With DFT-PBE, we obtain for Hf3NbO8 (Pm-3m) (remark: doubtful: it includes the strain energy of another functional's geometry) a formation energy per atom of -3.2 eV atom⁻¹.
Calculations on CrTi$_2$C$_2$N (I4mm) with PET-OMat-S (machine-learned potential) yield a formation energy per atom of -0.8 eV atom⁻¹.